DFT results

r²SCAN run on InGaZnO4 in the amorphous phase, O atom (bonded to 2 In, 1 Ga and 1 Zn; 3.47 Å from the defect) at an O vacancy holding two H (charge +2; as one H on metal and a hydroxyl; the missing O was bonded to 1 In, 1 Ga and 1 Zn; nearest metals Zn at 1.9 Å, Ga at 2.0 Å, In at 2.5 Å, Ga at 2.7 Å and Ga at 3.1 Å) (remark: such values missed their lab check; a learned potential made the glass) finished: quadrupole coupling C_Q of ¹⁷O = -2.90 MHz, field-gradient asymmetry η = 0.54